tetragonal PbSi₄Ge₅ [#119], Ge-site As (site 1 of 3), 1 in 25 | DFT (PBE) | density of states within about 0.4 eV of the Fermi level: 0.150 states/eV per atom
InGaPSb [P3m1], under +2% of biaxial strain in the (0001) plane (on the ordered crystal's own axes) | DFT (PBE) | density of states within about 0.4 eV of the Fermi level: 0.165 states/eV per atom
rhombohedral Bi₂RuFeO₆ [#146] | AM05 (remark: not the ground state) | density of states within about 0.4 eV of the Fermi level: 0.626 states/eV per atom | spin polarisation near the Fermi level: -29.86 % | largest spin moment on one atom: 3.702 μB
monoclinic Fe₂CoNiB₄ [#6], Fe-site Cu (site 1 of 2), 25% Cu | MS2 (remark: doubtful) | density of states within about 0.4 eV of the Fermi level: 0.361 states/eV per atom | spin polarisation near the Fermi level: -1.28 % | net spin moment of the cell: 2.09 μB | largest spin moment on one atom: 1.066 μB